Computed values

RbAu(IO3)4 [C2] | r²SCAN+rVV10 | density ρ: 5.72 g/cm³ | energy above the lowest-energy combination of other phases: -24 meV atom⁻¹ | cohesive energy of the solid: 2.99 eV atom⁻¹
FeAlO$_3$ [R3c] | r2SCAN | density ρ: 4.72 g/cm³ | energy above the lowest-energy combination of other phases: 39 meV atom⁻¹ | cohesive energy of the solid: 5.82 eV atom⁻¹
chalcopyrite MgSiAs2 [I-42d] | r2SCAN | density ρ: 3.59 g/cm³ | energy above the lowest-energy combination of other phases: -21 meV atom⁻¹ | cohesive energy of the solid: 3.45 eV atom⁻¹
PdPtCuGa [I$\bar{4}$m2] | r2SCAN | density ρ: 13.08 g/cm³ | cohesive energy of the solid: 4.65 eV atom⁻¹ | DOS(E$_F$): 0.22 per eV per atom
SrN [Immm] | r2SCAN | density ρ: 4.67 g/cm³ | energy above the lowest-energy combination of other phases: 155 meV atom⁻¹ | cohesive energy of the solid: 3.82 eV atom⁻¹
VIr4 [I4/m] | PBE | density ρ: 19.17 g/cm³ | energy above the lowest-energy combination of other phases: 96 meV atom⁻¹ | cohesive energy of the solid: 7.26 eV atom⁻¹ | DOS(E$_F$): 0.94 per eV per atom
Sc2Ni2GeTe [P-4m2] | r2SCAN | density ρ: 6.40 g/cm³ | energy above the lowest-energy combination of other phases: 44 meV atom⁻¹ | cohesive energy of the solid: 4.79 eV atom⁻¹
CrTaO$_4$ [I4$_1$md] | PBE+U | density ρ: 7.34 g/cm³
Ca$_3$In [P6$_3$/mmc] | r2SCAN | density ρ: 2.86 g/cm³ | energy above the lowest-energy combination of other phases: 29 meV atom⁻¹ | cohesive energy of the solid: 2.52 eV atom⁻¹ | DOS(E$_F$): 0.31 per eV per atom
Ba4Cu3TeO12 [R-3m] | r2SCAN | density ρ: 6.55 g/cm³ | energy above the lowest-energy combination of other phases: 61 meV atom⁻¹ | cohesive energy of the solid: 4.59 eV atom⁻¹
Fe$_2$NbVO$_6$ [R3] | r2SCAN | density ρ: 5.52 g/cm³ | cohesive energy of the solid: 5.97 eV atom⁻¹
Ni5HfO4(BO3)2 [Pnma] | r²SCAN+U | density ρ: 6.18 g/cm³ | energy above the lowest-energy combination of other phases: -2 meV atom⁻¹
Pr4Lu2O9 [C2/m] | r2SCAN | density ρ: 7.68 g/cm³
BeMnCrS$_4$ [Pnma] | r2SCAN | density ρ: 3.44 g/cm³ | energy above the lowest-energy combination of other phases: 74 meV atom⁻¹ | cohesive energy of the solid: 4.19 eV atom⁻¹ | DOS(E$_F$): 0.34 per eV per atom
melilite-type Ba$_2$ZnGe$_2$OS$_6$ | r2SCAN | density ρ: 3.82 g/cm³ | energy above the lowest-energy combination of other phases: -19 meV atom⁻¹ | cohesive energy of the solid: 4.29 eV atom⁻¹; vs lab value: density 3.74 g/cm³ (tetragonal, directly measured density)
CuAuBr$_4$ [C2] | r²SCAN+D4 | density ρ: 5.38 g/cm³
CsICl [I4/mmm] | r²SCAN+rVV10 | density ρ: 3.04 g/cm³ | energy above the lowest-energy combination of other phases: 97 meV atom⁻¹ | cohesive energy of the solid: 2.65 eV atom⁻¹
NiPd$_2$Be$_3$ [P4/mmm] | r2SCAN | density ρ: 8.01 g/cm³ | energy above the lowest-energy combination of other phases: 15 meV atom⁻¹ | cohesive energy of the solid: 4.56 eV atom⁻¹ | DOS(E$_F$): 0.28 per eV per atom
Zr$_3$Ni$_2$PdAl$_3$ [P$\bar{6}$2m] | r2SCAN | density ρ: 6.46 g/cm³ | energy above the lowest-energy combination of other phases: 15 meV atom⁻¹ | cohesive energy of the solid: 5.29 eV atom⁻¹ | DOS(E$_F$): 0.42 per eV per atom
ZnSO$_4$ [P3$_1$21] | PBE | density ρ: 3.17 g/cm³ | energy above the lowest-energy combination of other phases: 10 meV atom⁻¹ | cohesive energy of the solid: 4.18 eV atom⁻¹; vs lab value: ZnSO4 (Pnma): cohesive energy 2389 kJ/mol (standard enthalpy of atomisation at 298 K); ZnSO4 (orthorhombic, Pnma): density 3.8 g/cm³ (298 K)
Ca$_2$InGa$_2$ [P4/mbm] | PBE | density ρ: 4.37 g/cm³ | energy above the lowest-energy combination of other phases: 72 meV atom⁻¹ | cohesive energy of the solid: 2.71 eV atom⁻¹ | DOS(E$_F$): 0.67 per eV per atom
I [P4$_1$2$_1$2] | PBE | density ρ: 4.07 g/cm³ | energy above the lowest-energy combination of other phases: -11 meV atom⁻¹ | cohesive energy of the solid: 1.32 eV atom⁻¹; vs lab value: I (Cmce): cohesive energy 1.114 eV per atom (atomisation enthalpy from standard state); I2 (rhombic, Cmce): density 4.93 g/cm³
ScNi$_4$Si [Cmmm] | r2SCAN | density ρ: 6.82 g/cm³ | cohesive energy of the solid: 5.13 eV atom⁻¹ | DOS(E$_F$): 0.62 per eV per atom
InPF$_6$ [Fm$\bar{3}$m] | PBE | density ρ: 2.39 g/cm³ | energy above the lowest-energy combination of other phases: 5 meV atom⁻¹ | cohesive energy of the solid: 4.02 eV atom⁻¹
TlMnP$_3$O$_9$ [Pnma] | r2SCAN | density ρ: 3.88 g/cm³ | energy above the lowest-energy combination of other phases: -10 meV atom⁻¹ | cohesive energy of the solid: 5.14 eV atom⁻¹
hexagonal MnCoSi | PBE | density ρ: 6.89 g/cm³ | energy above the lowest-energy combination of other phases: 48 meV atom⁻¹ | cohesive energy of the solid: 4.89 eV atom⁻¹ | DOS(E$_F$): 0.68 per eV per atom
Mn2Ni2SnAs [I-42d] | r2SCAN | density ρ: 7.38 g/cm³ | cohesive energy of the solid: 3.95 eV atom⁻¹ | DOS(E$_F$): 0.40 per eV per atom
LiCuMnTeO$_6$ [P1] | r²SCAN+U | density ρ: 5.39 g/cm³
HfFe$_8$Al$_4$ [I4/mmm] | r2SCAN | density ρ: 7.00 g/cm³ | cohesive energy of the solid: 4.66 eV atom⁻¹ | DOS(E$_F$): 0.52 per eV per atom
Fe$_2$NiIrPt [R3m] | r2SCAN | density ρ: 14.12 g/cm³ | cohesive energy of the solid: 5.48 eV atom⁻¹ | DOS(E$_F$): 0.597 per eV per atom
Ti$_3$RuC$_3$ [P4/mmm] | r2SCAN | density ρ: 6.07 g/cm³ | cohesive energy of the solid: 6.89 eV atom⁻¹ | DOS(E$_F$): 0.44 per eV per atom
Gd$_2$YbTlN [P4/mmm] | r2SCAN | density ρ: 10.30 g/cm³ | energy above the lowest-energy combination of other phases: -41 meV atom⁻¹ | cohesive energy of the solid: 4.42 eV atom⁻¹ | DOS(E$_F$): 0.64 per eV per atom